oxygen-vacancy–nitrogen complex near the interface of an amorphous SiO2 film on amorphous InGaZnO4, 0.8 Å deep in a-InGaZnO4, measured from interface 1 by HISS (remark: one site in one model; the glass itself may hold the carrier; includes a wider rearrangement of the stack; an unsure charge correction; the same calculation in HSE06 missed its lab check) -> thermodynamic transition level ε(+5/0) relative to the valence band maximum of amorphous InGaZnO4 2.66 eV, thermodynamic transition level ε(+5/-1) relative to the valence band maximum of amorphous InGaZnO4 2.68 eV